| compound | symmetry | theory | remark | heat of formation [eV/atom] |
|---|---|---|---|---|
| Ba3Zn2Sn2Pb2 | Cm, #8 | HSE06 hybrid DFT | - | -0.6 |
| Cu3NiSe2S2 | Cmm2, #35 | GGA-PBEsol | - | -0.2 |
| SrPbSi | Pnma | MACE-MPA-0 (machine-learned potential) | - | -0.2 |
| Au2Cu3 | Fdd2, #43 | PET-OMAD-S (machine-learned potential) | - | 0.0 |
| Ge2SnSiO8 | Imm2, #44 | r2SCAN meta-GGA | - | -2.1 |
| Mo3VS2Se6 | P3m1, #156 | rev-vdW-DF2 | - | -0.6 |
| Zr2InN | R3m, #160 | RPA@r²SCAN | - | -1.1 |
| NiZrO3 | R-3, #148 | HSE06 hybrid DFT | doubtful: it includes the strain energy of another functional's geometry | -2.6 |
| Na2Au2SeS5 | C2, #5 | r2SCAN meta-GGA | - | -0.4 |
| Zr3NbAl2N2 | P3m1 | GGA-PBEsol | - | -1.1 |
| Zr2SSe3 | P-1, #2 | rev-vdW-DF2 | - | -1.4 |
| Ga2TeSe | P3m1 | SevenNet-0+D3(BJ) (machine-learned potential) | - | -0.4 |